DFT results

r²SCAN on r²SCAN+rVV10 geometries gives a freestanding ZnO thin film with (110) surfaces and 3 cation layers derived from the Fm-3m rocksalt structure (bare surfaces) (remark: not checked against measurements; unsure, as the film's gap is nearly or fully closed in r2SCAN+rVV10; it may have no barrier to the lower form; only metastable) an E<sub>surf</sub> (mean of both faces) of 1.9 J m-2, a total energy with respect to the bulk wurtzite structure (space group P63mc) of 1240.3 meV per cation and an absolute value of the vacuum-level discontinuity across the film of 0.00 eV.

harmonic transition-state theory on r²SCAN+rVV10//rev-vdW-DF2 predicts that the dissociation of adsorbed SiH<sub>2</sub>N(CH<sub>3</sub>)<sub>2</sub> into adsorbed N(CH<sub>3</sub>)<sub>2</sub> and SiH<sub>2</sub> on the Si-terminated Mo<sub>5</sub>Si<sub>3</sub>(110) surface (remark: the same calculation in rev-vdW-DF2 missed its lab check on barriers) has a log10 of the forward rate constant in s⁻¹ at 200 °C of 2.2, a log10 of the forward rate constant in s⁻¹ at 300 °C of 4.0, a log10 of the forward rate constant in s⁻¹ at 400 °C of 5.3 and a log10 of the reverse rate constant in s⁻¹ at 300 °C, per site at unit coverages of 3.2.

r2SCAN gives the complex formed by a substitutional Sn impurity at the Hf site and the N interstitial in m-HfO<sub>2</sub> (charge state -3, at the O site coordinated by 3 Hf at 2.04–2.14 Å) an O Bader charge (one atom, 2.9 Å from the defect center) of -1.27 e, an O Bader charge (one atom, 3.1 Å from the defect center) of -1.28 e, an O Bader charge (one atom, 3.2 Å from the defect center) of -1.34 e, a Hf Bader charge (one atom, 3.2 Å from the defect center) of 2.60 e, an O Bader charge (one atom, 3.3 Å from the defect center) of -1.35 e and an O Bader charge (one atom, 3.5 Å from the defect center) of -1.28 e.

PBEsol predicts that the band of the antisymmetric deformation of CH3 bonded to Si (4 modes per cell) at the reacting site after the step O-H* + O-SiMe2(NMe2)* → (O)2SiMe2* + HNMe2 (earlier: SiMe2(NMe2)2 binds at O-H and loses NMe2 as HNMe2) on a-SiO<sub>2</sub> (4.1 OH/nm²) (1.5 nm² per periodic cell) (remark: not checked against measurements; one small patch, and a learned potential made the glass; the product may have lower forms) has an IR band intensity per simulation cell (electric field along the surface normal) of 5.1 km/mol.

r2SCAN gives hcp Ru asymmetric 77° GB (9 -5 -4 -3)/(-3 8 -5 -7) with interstitial O (site 85 of 116, sorted from most to least stable with an ML potential, 1.09 solute atoms nm⁻²) (remark: not checked against measurements; may depend on the cell's size) a solute energy relative to that at its most favourable site in bulk Ru (negative values indicate a segregation tendency) of -0.42 eV.

harmonic transition-state theory on rev-vdW-DF2 predicts that the surface reaction MoCl<sub>5</sub>_ads → MoCl<sub>4</sub>_ads + Cl_ads on Mo(110) with 3.6 × 10¹⁴ cm⁻² of preadsorbed CH<sub>3</sub> (slab cell with a surface area of 1.12 nm²) (remark: this method missed its lab check on clean surfaces' barriers; the saddle has no imaginary mode on a rigid slab; the layer rearranges into a higher form than its reference, and a lower one may exist; may be too fast, as any rise to the separated fragments isn't counted) has a common logarithm of the reaction probability per surface collision from the gas phase at 300 °C, layer blocking not included of 0.0.

RPBE predicts that a single Cu adatom on W(110) with 0.25 ML Cr substituted into the top layer (remark: not checked against measurements; the slab's magnetism may be an artefact; the added element's arrangement is assumed) has an adatom migration barrier for hopping in the most favorable direction of 0.318 eV.

one-shot HSE06 on r²SCAN+rVV10 orbitals and geometries predicts that a β-Ga<sub>2</sub>O<sub>3</sub> film (C2/m phase, (100) orientation, free-standing, 3 cation layers) (12.2 x 3.0 x 5.8 Å reference cell for hkl, uncovered surfaces) (remark: not checked against measurements) has an E<sub>surf</sub> (mean of both faces) of 0.8 J m-2 and an energy relative to the bulk β (C2/m) phase of 287.0 meV per cation.

RPBE//r²SCAN+rVV10 gives the reaction Zn(acac)* + F* + Sn(acac)2(g) → Zn(acac)2* + SnF(acac)(g) at a top Zn atom (originally bonded to 5 F) on ZnF<sub>2</sub>(110) (1.65 nm² slab cell) (remark: not checked against measurements; a state may be metastable; crowded by its periodic images) an energy of reaction for ligand uptake of 1.26 eV.

LAK on r²SCAN geometries predicts that a Ga atom (neighbours O at 1.85, 1.89, 1.92 and 2.24 Å; H at 1.65 Å; nearest metal Ga at 2.88 Å; 1.65 Å from the defect) at an O vacancy holding one H (charge 0; as H on metal; the missing O was bonded to 3 Ga; nearest metals Ga at 1.7 Å, Ga at 1.7 Å, Ga at 2.0 Å, Ga at 3.3 Å and Zn at 3.4 Å) in amorphous Ga-Zn oxide (Ga:Zn = 2:1) (remark: not checked against measurements; a learned potential made the glass; the isotropic part lacks core polarization; this form is never the stable one in HSE06) has an isotropic component of the ⁶⁹Ga hyperfine coupling tensor of 421 MHz, a smallest-magnitude principal value of the ⁶⁹Ga hyperfine tensor of 401 MHz, a principal ⁶⁹Ga hyperfine coupling constant of intermediate magnitude of 404 MHz and a ⁶⁹Ga hyperfine principal value (largest in magnitude) of 458 MHz.

DD-PBE0 on HSE06 geometries predicts that a vacancy on the Ge sublattice in zinc-blende SiGe (an ordered alloy, charge -2, spin 1, about D2d symmetry, nucleus: Si with 4 Ge at 2.40 to 2.41 Å, 4.19 Å from the atom with the most spin, mean of 8 alike) (remark: a lower, rearranged state exists; the state is in doubt) has a net unpaired spin inside the atomic Voronoi polyhedron of 0.018 electrons.

PBEsol on HSE06 geometries predicts that the complex formed by a substitutional Mg impurity at the Si site and a vacancy on the N sublattice in beta-Si<sub>3</sub>N<sub>4</sub> (charge -2, spin 1/2, on the N site with 3 Si at a mean 1.73 Å, about Cs symmetry, nucleus: N with 3 Si at 1.72 to 1.78 Å, 1.78 Å from the atom with the most spin) has an isotropic part of the nitrogen-14 hyperfine tensor of 9.84 MHz, a ¹⁴N dipolar HFCC A<sub>dip</sub> (A∥ = A<sub>iso</sub> + 2A_dip) of 0.68 MHz, a quadrupolar coupling constant C<sub>Q</sub> for nitrogen-14 of -2.20 MHz and a net unpaired spin inside the atomic Voronoi polyhedron of 0.014 electrons.

RPBE predicts that ScNi<sub>2</sub>Si<sub>2</sub> [#139] has a cell parameter a of 3.8489 Å and a unit cell dimension c of 9.673 Å. Experimentally, it has a = 3.806, c = 9.579 Å (tetragonal).

ωB97X-D3(BJ) predicts that the TS for the homogeneous vapor-phase exchange of ligands that converts NiCl<sub>2</sub> and Si<sub>2</sub>H<sub>6</sub> into NiHCl and SiH<sub>3</sub>SiH<sub>2</sub>Cl (triplet pathway) has a magnitude of the imaginary vibrational frequency of 244 cm^-1, a Ni···Si separation in the shorter of the additional bonds joining the reactants of 2.69 Å, a Ni-Si Mayer bond index for the shorter of the additional bonds between the reactant fragments of 0.26, a Ni···Si separation in the longer of the additional bonds joining the reactants of 2.76 Å, a bond order (Mayer) of the longer extra nickel–silicon bond joining the two reactants of 0.23 and an additional inter-reactant Ni–H bond distance of 1.85 Å.

binary-encounter-Bethe (BEB) theory on Hartree-Fock orbitals with an ωB97M-V threshold gives gaseous Sn(SH)2 (name: bis(sulfanyl)tin) (remark: not checked against measurements) a total ionization cross section at an incident electron energy of 70 eV of 12.2 Å², a total ionization cross section at an incident electron energy of 100 eV of 11.2 Å², a total ionization cross section at an incident electron energy of 200 eV of 8.16 Å², a total ionization cross section at an incident electron energy of 500 eV of 4.48 Å² and a total ionization cross section at an incident electron energy of 1000 eV of 2.64 Å².

ωB97M-V//r²SCAN+rVV10 gives the reaction Sn* + 4 F* + HCl(g) → Sn vacancy + SnF3Cl(g) + HF(g) at a top Sn atom (originally bonded to 6 F) on SnF<sub>4</sub>(001) (1.65 nm² slab cell) (remark: r2SCAN+rVV10 missed its lab check on which materials etch) an overall reaction energy per removed atom of 3.85 eV.